Simulation summary

substitutional Ru on the Al site at the 52.2° Σ75 (3 -4 0)/(2 -11 10) asymmetric grain boundary in CsCl-type RuAl, antisites at 1.5 at./nm² in the lowest-energy distribution found by PBEsol + Landauer transport (remark: the same calculation in r2SCAN missed its lab check on pure metals' clean boundaries; without spin, though a magnetic state lies lower) → specific resistance (resistance × area) 1.30 fΩ m², mean electron reflectance with the (3 -4 0) grain as the incident side 63.9 %, mean electron reflectance with the (2 -11 10) grain as the incident side 64.0 %, Landauer–Büttiker conductance per unit area 0.4918 ×10¹⁵ S/m²